Calculations on the etch step (*O)2SiF2 + H2O(g) → (*O)SiF2(OH) + *OH (H2O breaking the Si-O back bond) on α-quartz SiO2(0001) with 9.7 Q2 silanols (OH groups) per nm² (lateral cell area of 1.44 nm²) with ωB97M-V//r2SCAN+rVV10 (remark: r2SCAN+rVV10 missed its lab check on barriers) yield an activation barrier (from the adsorbed state) of 1.49 eV, a transition-state energy (relative to the separated reactants) of 0.80 eV and a reverse barrier of 1.11 eV.
With HSE, we obtain for an O vacancy with added N near the interface of amorphous HfO2 on amorphous In3GaZn2O8 (0.0 Å into the amorphous HfO2 from interface 2) (remark: one site in one model; this method missed its lab check) an isotropic N-14 hyperfine coupling of the atom with the most spin (charge state 0) of 24.6 MHz.